Computed values

compound; symmetry; theory; density of states within about 0.2 eV of the Fermi level [states/eV per atom]
TaNb2W4Mo; R-3m, no. 166; LDA; 0.498